{"compound": "clean monoclinic HfO2(-111)", "system": "ordered monolayer of the carboxylic acid C11H5F17O2 (R-COOH → RCOO* + H*, R = 1H,1H,2H,2H-perfluorodecyl, H* on a surface anion), molecules packed at 2.29 per nm², 1 to a cell", "method": "optB88-vdW on rev-vdW-DF2 geometries", "remark": "not checked against measurements", "grafting energy per molecule from the vapour onto the ungrafted surface (favourable when negative) [eV]": -3.73}
{"compound": "bare Mo(110)", "system": "ordered monolayer of the thiol C8H18S (R-SH → RS* + ½ H2, R = octyl), 4.09 molecules per nm², 2 per cell", "method": "r2SCAN+rVV10 on rev-vdW-DF2 geometries", "remark": "not checked against measurements", "grafting energy per molecule from the vapour onto the ungrafted surface (favourable when negative) [eV]": -3.27, "surface work function prior to functionalisation [eV]": 4.77}
{"compound": "(0001)-oriented alpha-quartz SiO2 substrate with 9.7 geminal surface hydroxyls per nm²", "system": "ordered monolayer of the silanetriol C12H28O3Si (O-H* + R-Si(OH)3 → O-Si(OH)2R* + H2O, R = dodecyl), molecules packed at 4.87 per nm², 1 to a cell", "method": "BEEF-vdW on rev-vdW-DF2 geometries", "remark": "not checked against measurements; the silanes aren't cross-linked; includes a rearrangement of the surface", "grafting energy per molecule from the vapour onto the ungrafted surface (favourable when negative) [eV]": -0.71}
{"compound": "pristine (0001) facet of Ru", "system": "ordered monolayer of the thiol C11H22S (R-SH → RS* + ½ H2, R = undec-10-enyl), molecules packed at 3.97 per nm², 1 to a cell", "method": "optB88-vdW on rev-vdW-DF2 geometries", "remark": "not checked against measurements", "grafting energy per molecule from the vapour onto the ungrafted surface (favourable when negative) [eV]": -3.21}
{"compound": "clean monoclinic WO3(001)", "system": "ordered monolayer of the alcohol C4H10O (R-OH → RO* + H*, R = butyl, H* on a surface anion), molecules packed at 1.84 per nm², 1 to a cell", "method": "rev-vdW-DF2", "remark": "not checked against measurements; protons moved, so the layer isn't quite the equation's product", "grafting energy per molecule from the vapour onto the ungrafted surface (favourable when negative) [eV]": -1.45, "ΔE_rxn per unit area (vs uncoated surface + gas, negative if exothermic) [eV/nm²]": -2.7}
{"compound": "pristine (111) facet of Ag", "system": "ordered monolayer of the phosphonic acid C4H11O3P (R-PO(OH)2 → RPO3H* + ½ H2, R = butyl), molecules packed at 4.63 per nm², 1 to a cell", "method": "optB88-vdW on rev-vdW-DF2 geometries", "remark": "not checked against measurements", "grafting energy per molecule from the vapour onto the ungrafted surface (favourable when negative) [eV]": -1.58}
{"compound": "pristine (100) face of TiN", "system": "ordered monolayer of the carboxylic acid C5H10O2 (R-COOH → RCOO* + ½ H2, R = butyl), molecules packed at 3.2 per nm², 2 to a cell", "method": "r2SCAN+rVV10 on rev-vdW-DF2 geometries", "remark": "not checked against measurements", "grafting energy per molecule from the vapour onto the ungrafted surface (favourable when negative) [eV]": -2.83, "surface work function prior to functionalisation [eV]": 2.79}
{"compound": "pristine (100) facet of Cu", "system": "ordered monolayer of the phosphonic acid C12H27O3P (R-PO(OH)2 → RPO3H* + ½ H2, R = dodecyl), molecules packed at 4.51 per nm², 2 to a cell", "method": "optB88-vdW on rev-vdW-DF2 geometries", "remark": "not checked against measurements", "grafting energy per molecule from the vapour onto the ungrafted surface (favourable when negative) [eV]": -3.23}
{"compound": "bare anatase TiO2(101)", "system": "ordered monolayer of the amine C10H6F17N (R-NH2 → RNH2*, R = 1H,1H,2H,2H-perfluorodecyl), 2.07 molecules per nm², 2 per cell", "method": "BEEF-vdW on rev-vdW-DF2 geometries", "remark": "not checked against measurements", "grafting energy per molecule from the vapour onto the ungrafted surface (favourable when negative) [eV]": -1.81}
{"compound": "clean monoclinic ZrO2(-111)", "system": "ordered monolayer of the carboxylic acid C7H6O2 (R-COOH → RCOO* + H*, R = phenyl, H* on a surface anion), molecules packed at 2.25 per nm², 1 to a cell", "method": "optB88-vdW on rev-vdW-DF2 geometries", "remark": "not checked against measurements", "grafting energy per molecule from the vapour onto the ungrafted surface (favourable when negative) [eV]": -2.85}
{"compound": "bare Au(111)", "system": "ordered monolayer of the thiol C6HF5S (R-SH → RS* + ½ H2, R = pentafluorophenyl), 3.43 molecules per nm², 2 per cell", "method": "BEEF-vdW on rev-vdW-DF2 geometries", "remark": "not checked against measurements; without the metal adatoms that real thiolates bind; without the herringbone reconstruction", "grafting energy per molecule from the vapour onto the ungrafted surface (favourable when negative) [eV]": -0.37}
{"compound": "pristine (111) face of Cu2O", "system": "ordered monolayer of the phosphonic acid C12H11O3P (R-PO(OH)2 → RPO3H* + H*, R = biphenyl-4-yl, H* on a surface anion), molecules packed at 4.84 per nm², 3 to a cell", "method": "rev-vdW-DF2", "remark": "not checked against measurements; a non-stoichiometric surface may be more stable; not every molecule is bonded to the surface; protons moved, so the layer isn't quite the equation's product; includes a rearrangement of the surface", "grafting energy per molecule from the vapour onto the ungrafted surface (favourable when negative) [eV]": -2.55, "ΔE_rxn per unit area (vs uncoated surface + gas, negative if exothermic) [eV/nm²]": -12.3}